Simulation summary

| crystal | system | theory | N-In distance at the transition state (a bond that the reaction forms) [Å] | H-In distance at the transition state (a bond that the reaction forms) [Å] | N-H distance at the transition state (a bond that the reaction breaks) [Å] | lower bound on the transition state's imaginary frequency [cm-1] |
|---|---|---|---|---|---|---|
| clean InN(0001)-(2×2) surface with In adatoms | reaction NH3(g) → NH2* + H* (dissociative adsorption; NH2 goes to the In rest atom and H to the In adatom) at an adatom and the nearest rest atom (bare In and bare In), 1.30 nm² surface cell | r2SCAN+rVV10 | 2.13 | 2.15 | 1.73 | 1033 |